Simulation summary

HCl attack on an Al(OH)2(H2O)-PH2 cluster representing AlP with Al–P bond rupture in aqueous medium, via initial addition of the incoming ligand to the metal, 1 M etchant as a preformed complex, 3 added explicit waters; LC-ωPBE-D3(BJ)/SMD//B3LYP-D4 (remark: this method missed its lab check; the metal has fewer neighbors than in many solids, so may react far more easily than its film; the metal may hold too few waters; ωB97M-V's barriers on metals are below measured ones); Gibbs energy of activation at 25 °C taken as the largest increase from the reactants or any preceding minimum: 38.6 kJ/mol; common logarithm of the transition-state theory (TST) rate per bond per second with 1 molar pre-associated etchant at 25 °C: 6.0